When the etch step (*O)SiF3 + HF(g) → *OH + SiF4(g) (HF breaking the last Si-O back bond, with a neighbouring group of the surface as the proton's relay; once the site has reacted with 2 HF) on α-quartz SiO2(10-10) at 7.6 vicinal silanol groups/nm² (1.31 nm² surface cell) is calculated with r2SCAN+rVV10 (remark: other bonds change too; the saddle covers only a later part of the step), the ZPE correction to the activation energy from the adsorbed state is 0.03 eV and the ZPE correction to E_TS (referenced to the separated reactants) is 0.11 eV.
When the etch step (*N)2(*NH)TiF + HF(g) → (*N)2TiF2···*NH2 (HF adding across the Ti-N back bond (to *NH); Ti in place of the reacting Si atom) on β-Si3N4(0001) with a mixed termination of 6.0 NH2 nm⁻² and 6.0 NH nm⁻² (1.50 nm² surface cell) is calculated with HSE06-D3(BJ)//r2SCAN+rVV10 with a ωB97M-V cluster correction (remark: r2SCAN+rVV10 missed its lab check on barriers), the activation energy from the adsorbed state is 0.74 eV, the E(TS) − E(separated reactants) is 0.04 eV and the reverse activation barrier is 0.96 eV.
We ran HSE06 on manganese at an interstitial site (Mn_i) in zinc-blende SiC (remark: a lower state may be missing; less sure for a partly filled d or f shell; this method missed its lab check) and found that its (+/0) charge transition level above the VBM is 2.07 eV and its donor ionization energy (+/0) is 0.16 eV.
When a free-standing (0001) film of 6 cation layers cut from wurtzite (P63mc) AlN (2×2 cell, with 4 × (OH⁻ added on the positive face and H⁺ added on the negative face) per 33 Å² cell) is calculated with LDA on r2SCAN+rVV10 geometries (remark: not checked against measurements; unsure, as the film's gap is nearly or fully closed in r2SCAN+rVV10; includes the effect of the field from its faces' net charge; the bare film is only metastable), the E_ads per charge pair put on the faces of the bare film by taking up H2O (negative if favourable) is -4.356 eV.
We ran HISS + transition-state theory with r2SCAN prefactors on interstitial H in amorphous In2O3 (in cells of 150 atoms) (mean across sites) (remark: a learned potential made the glass; not checked against measurements; in r2SCAN it would probably ionise first at most sites; a larger cell would probably lower r2SCAN's barrier at most sites) and found that its log10 of the hop rate (s⁻¹) for the lowest-barrier H jump between metal atoms, charge state -1, 100 °C is 1.5, its log10 of the hop rate (s⁻¹) for the lowest-barrier H jump between metal atoms, charge state -1, 250 °C is 4.9 and its log10 of the hop rate (s⁻¹) for the lowest-barrier H jump between metal atoms, charge state -1, 400 °C is 6.7.
When the reaction NH2OH + SiH3(GeH3) → SiH2(GeH3)(ONH2) + H2 in aqueous solution (un-ionized molecules at 1 M in pure water, without explicit solvation) is calculated with LC-ωPBE-D3(BJ)/SMD//B3LYP-D4 (remark: checked against only a few measurements), the Gibbs free energy of reaction at 25 °C is -35.4 kJ mol⁻¹.
When the aqueous equilibrium [Hf(HPO4)(H2PO4)(OH)(H2O)3] ⇌ [Hf(HPO4)2(OH)(H2O)2]⁻ + H2O + H⁺ (ligand, in any protonation state: phosphate) is calculated with PBE0-D3(BJ)/SMD//B3LYP-D4 with no outer waters and a literature proton hydration energy (remark: the same calculation in ωB97M-V/SMD missed its lab check; the method's mean absolute error on like measurements is 4.1 log units), the dissociation constant (pKa, 25 °C) is 2.2.
We ran PBEsol on the band of the W-F stretch of F bonded to Ru and W (the higher in wavenumber of 2 such; one mode per cell) at the reacting site before the step WF5* → WF4* + F* (earlier: WF6 dissociates at its bond to F) on uncovered (0001) face of ruthenium (cell area 1.0 nm²) (remark: such values missed their lab check in r2SCAN+rVV10) and found that its harmonic frequency is 424 cm^-1.
We ran r2SCAN ΔSCF on a Hf atom (bonded to 6 O at 2.05 to 2.23 Å and 1 N at 2.17 Å; bonded to the added N; 2.7 Å into the monoclinic HfO2(001) from the electrode's outer plane) at interstitial N (1.4 Å outside the electrode's outer plane) in a stack of monoclinic HfO2(001) between TiN(111) electrodes (remark: atoms' shifts narrowly missed their lab check; one small model of the interface; a final state screened by an electron from the metal, up to 1 eV under the poorly screened one; the oxide's binding energies are probably too high) and found that its E_B^F(Hf 4f, solid) − E_B^V(Hf 4f, HfF4 gas) is -8.72 eV.
When a Zn atom (bonded to 4 O; 3.95 Å from the defect) at interstitial H (charge +1; as a hydroxyl; nearest metals Zn at 2.4 Å, Zn at 2.4 Å, Zn at 2.5 Å, Zn at 2.6 Å and Zn at 2.8 Å) in amorphous Ga-Zn oxide (Ga:Zn = 1:5) is calculated with r2SCAN (remark: not checked against measurements; a learned potential made the glass; includes a lasting rearrangement of the glass; without the cell's charged background, about 0.2 eV higher per unit of positive charge; with the core hole its sign may differ), the ΔE_B(Zn 1s, initial state) with respect to the pristine-film Zn average is 0.32 eV and the initial-state Zn 1s core-level shift (CLS) from the same atom's binding energy in the pristine structure is -0.10 eV.
We ran harmonic transition-state theory on rev-vdW-DF2 on the surface reaction CH3OH(ads) + I(ads) → CH3O(ads) + HI(ads) on Mo(321) bearing 5.4 preadsorbed I per nm² (surface cell area 1.11 nm²) (remark: this method missed its lab check on clean surfaces' barriers) and found that its common logarithm of the rate constant of the forward reaction in s⁻¹ per site, at 200 °C and unit coverages is 8.3, its common logarithm of the rate constant of the forward reaction in s⁻¹ per site, at 300 °C and unit coverages is 9.1, its common logarithm of the rate constant of the forward reaction in s⁻¹ per site, at 400 °C and unit coverages is 9.7 and its lg(k_rev/s⁻¹) at 300 °C, site-normalised, unit coverages is 9.4.
When an O atom (bonded to 2 In and 1 Ga; 3.34 Å from the defect) at an O vacancy (charge +2; the missing O was bonded to 2 In and 1 Ga; nearest metals Ga at 2.1 Å, In at 2.5 Å, In at 2.7 Å, In at 3.1 Å and In at 3.2 Å) in a-InGaO (In:Ga = 3:1) is calculated with r2SCAN (remark: such values missed their lab check; a learned potential made the glass), the ¹⁷O quadrupole coupling constant (C_Q) is 5.26 MHz and the η (EFG) is 0.35.
When N2H4(ads) on clean Ti(0001) (adsorbed without dissociation, 0.84/nm²) is calculated with r2SCAN+rVV10 (remark: this method missed its lab check; the slab's magnetism is unchecked; the slab's magnetism is probably much exaggerated; at best metastable, as a reacted form is lower in r2SCAN+rVV10), the adsorption energy E_ads (negative = exothermic) is -1.41 eV.
We ran r2SCAN+rVV10 on rescaled r2SCAN geometries on the V_Mo–He complex in Mo3Al (space group Pm-3n) (remark: not checked against measurements) and found that its base-10 logarithm of the number of vacancies per host atom needed to bind half of the helium atoms at 100 °C is -49.2, its base-10 logarithm of the number of vacancies per host atom needed to bind half of the helium atoms at 400 °C is -27.3 and its base-10 logarithm of the number of vacancies per host atom needed to bind half of the helium atoms at 800 °C is -17.1.
When the tantalum-vacancy pair (Ta_Sn–Va_Sn) in tetragonal rutile SnO2 (charge -2, spin 1/2, about C1 symmetry, nucleus: Sn with 6 O at 2.05 to 2.08 Å, 3.98 Å from the atom with the most spin) is calculated with PBEsol on HSE06 geometries, the net unpaired spin inside the atomic Voronoi polyhedron is -0.001 electrons.
We ran LC-ωPBE-D3(BJ)/SMD//B3LYP-D4 on hydrolysis of the Si–N bond in the silicon nitride cluster model SiF3-N(SiH3)2 by water in aqueous solution (alt. to lowest path found, associative mechanism, pure H₂O, 4 additional explicit H₂O) (remark: this method missed its lab check; ωB97M-V's Si-N barriers are far below those from measured etch rates) and found that its ΔG‡(25 °C, largest rise from reactants or any earlier minimum) is 36.9 kJ mol⁻¹.
When a parallel bilayer of WS2 sliding from AbA BcB to AbA CaC stacking (under a vertical pressure of 8 GPa, sites lettered from the bottom, anions in capitals) is calculated with optB86b-vdW (remark: not checked against measurements), the peak shear stress between the layers is 1831 MPa.
When the removal of one surface atom as PdBr2(g) on Pd(111) surface carrying 5.1 adsorbed bromine atoms per nm², with no termination before adsorption (0.79 nm² surface cell) is calculated with r2SCAN+rVV10 (remark: not checked against measurements; an upper bound; its electronic state is in doubt; r2SCAN+rVV10's magnetism here may be an artefact), the energy required for removal at the least strongly held site found, any ligands being taken from the surface is 6.23 eV.
We ran harmonic transition-state theory on rev-vdW-DF2 on SiH3N(CH3)2* dissociating into SiH2N(CH3)2* and H* on Ru/Si-terminated RuSi (CsCl type) (110) precovered with 2.1 trimethylenemethane per square nanometre (0.97 nm² cell, tmm: trimethylenemethane) (remark: this method missed its lab check on clean surfaces' barriers; may be too fast, as any rise to the separated fragments isn't counted) and found that its base-10 logarithm of the reaction probability per incident gas molecule at 300 °C, if not blocked by the layer is 0.0.
When a Ga atom (bonded to 4 O; 3.16 Å from the defect) at an O vacancy (charge 0; the missing O was bonded to 3 Ga; nearest metals Ga at 1.5 Å, Ga at 1.5 Å, Ga at 2.0 Å, Ga at 3.2 Å and Zn at 3.3 Å) in amorphous Ga-Zn oxide (Ga:Zn = 5:1) is calculated with HSE06 on r2SCAN geometries (remark: such values missed their lab check; a learned potential made the glass), the C_Q(⁷¹Ga) is 17.1 MHz.
When the reactant complex of the gas-phase abstraction Rh(EtCp)(chd) + Br → Rh(cyclo[C(CHCH3)CHCHCHCH])(chd) + HBr (doublet; chd: 1,3-cyclohexadiene) is calculated with ωB97X-D3(BJ), the r_C–H (bond cleaved in the reaction) is 1.10 Å, the Mayer bond order of the C–H bond broken in the reaction is 0.93, the r_Br–H (bond formed during the reaction) is 3.12 Å and the Mayer bond order for the bromine–hydrogen bond established in the course of the reaction is 0.00.
We ran HISS on interstitial-type O defect near the boundary of non-crystalline Al2O3 on non-crystalline In3GaZn2O8 (distance 2.3 Å into a-Al2O3 from interface 1, bonding: 2 O (q = +2), 1 Al + 1 In + 1 Zn (q = -2)) (remark: one site in one model; the glass itself may hold the carrier; not converged with the cell's size; its depth differs with its charge; the same calculation in HSE06 missed its lab check) and found that its E(+2/+1) − E_V, with E_V of amorphous In3GaZn2O8 is 0.94 eV.
We ran G0W0@ωB97X-D3(BJ)//ωB97X-D3(BJ) on gaseous SnF2Br (name: bromodifluorotin) (remark: not checked against measurements) and found that its binding energy of occupied level 1, counted from the highest, with levels of like energy grouped is 10.4 eV, its binding energy of occupied level 2, counted from the highest, with levels of like energy grouped is 11.7 eV, its binding energy of occupied level 3, counted from the highest, with levels of like energy grouped is 11.9 eV, its binding energy of occupied level 4, counted from the highest, with levels of like energy grouped is 13.3 eV, its binding energy of occupied level 5, counted from the highest, with levels of like energy grouped is 13.9 eV and its binding energy of occupied level 6, counted from the highest, with levels of like energy grouped is 14.5 eV.
We ran LAK on r2SCAN geometries on an In atom (bonded to 6 O; 3.70 Å from the defect) at an O vacancy holding one H (charge +1; as H on metal; the missing O was bonded to 1 In and 3 Zn; nearest metals Zn at 1.8 Å, Zn at 1.8 Å, Zn at 2.0 Å, In at 2.4 Å and Ga at 3.6 Å) in In-Ga-Zn oxide (amorphous, 1:1:4 metal atomic ratio) (remark: such values missed their lab check, which had only other elements; a learned potential made the glass) and found that its quadrupole coupling constant C_Q of ¹¹⁵In is 224 MHz.